Calculated properties

compound & symmetry & case & method & remark & principal component of A(¹⁷⁷Hf) with the smallest absolute value [MHz] & intermediate-magnitude principal value of the ¹⁷⁷Hf hyperfine tensor [MHz] & principal component of A(¹⁷⁷Hf) with the largest absolute value [MHz] \\
\hline
monoclinic HfO$_2$ & P2$_1$/c & complex of an O monovacancy and a W substitutional on Hf (VO–WHf), charge +1, spin 1/2, on the O site with 4 Hf at a mean 2.20 Å, about C1 symmetry, nucleus: Hf with 7 O at 2.03 to 2.26 Å, 3.55 Å from the atom with the most spin & hybrid DFT (HSE06) & hardly checked against measurements for such a metal; the isotropic part lacks core polarization & 7.86 & 8.35 & 9.69 \\